MACE-MPA-0 (machine-learned potential) predicts that Pd substituting for Li (site 2 of 2) in Li2TaNbO6 (R3) (1 in 8) has a ΔE_sub of 5.2 eV.
PBEsol predicts that lead molybdenum tungsten oxide (Pb2MoWO8) (I-4) has a calculated band gap of 2.7 eV.
PBE0@PBE gives an Al-on-Ga substitution in indium gallium sulfide (InGaS3) (R32) (1 out of 6) (remark: doubtful) a calculated gap between the highest occupied and lowest unoccupied levels of 1.998 eV.
PBE+D3(BJ) gives a sheet of AuAlSe2 (Pmn21) (3 layers) (remark: doubtful) an ionization energy of 5.1 eV.